compound & system & method & remark & E_seg (referenced to the film center, negative if favorable) [eV per Al] \\
\hline
unsupported (110) slab of rutile TiO2 (space group P42/mnm) containing 6 cation layers & 2×1 cell, bare, doped with 2 Al for Ti and 1 O vacancy per 38 Å² cell, dopants in the second cation layer & one-shot HSE06 on r2SCAN+rVV10 orbitals and geometries & the same calculation in r2SCAN+rVV10 missed its lab check & 0.038 \\
substrate-free ZrO2 film 6 cation layers thick, cut parallel to the (001) plane of the monoclinic P21/c crystal & 2×1 cell, bare, doped with 1 Al for Zr and 1 interstitial H per 54 Å² cell, dopants in the outermost cation layer & LDA on r2SCAN+rVV10 geometries & the same calculation in r2SCAN+rVV10 missed its lab check; includes a lasting rearrangement of the host & -1.523 \\